First-principles data

Sn2PbSi in R3m, (11-20) surface, 6.7 Å film
functional: DFT-PBEsol
work function Φ: 4.61 eV

zinc-blende CoN, (110) face, 6.0 Å slab
functional: vdW-DF-cx
work function Φ: 5.07 eV

Bi3Se4 in R-3m, sheet, 1 layer
functional: r2SCAN+D4
work function Φ: 4.56 eV

ordered Zr0.5Ti0.5C in #59, (010) face, 6.8 Å slab
functional: DFT-PBEsol
work function Φ: 4.17 eV

Pd2Ga in Pnma, (001) surface, 3.9 Å film
functional: r2SCAN+rVV10
work function Φ: 4.65 eV

TiSbSe2Te2 in Pm, sheet, 1 layer
functional: PBE+D3(BJ)
remark: doubtful
work function Φ: 5.19 eV

CoPdSi2 in #4, (100) face, 9.3 Å slab
functional: DFT-PBEsol
work function Φ: 4.68 eV

TiW in #11, (001) face, 5.1 Å slab
functional: DFT-PBEsol
work function Φ: 3.50 eV